Crystal, System, Theory, Shortest adsorbate–surface B–Ir distance [Å]
"B2H6 on unpassivated, bare Ir(111)", "coverage 0.98 per nm², reacted: split into B2H3 (on Ir) and 3 × H (on Ir), 4 B-H bonds opened", RPBE, 2.14